With PBE+D2, we obtain for the (0001) surface of δ-Al3Ni2 in P-3m1 (9.8 Å film) a density of states within about 0.2 eV of the Fermi level of 0.249 states/eV per atom.

With PBEsol, we obtain for the (110) surface of Ti2VC2N in I4mm (6.3 Å film) a density of states within about 0.2 eV of the Fermi level of 0.347 states/eV per atom.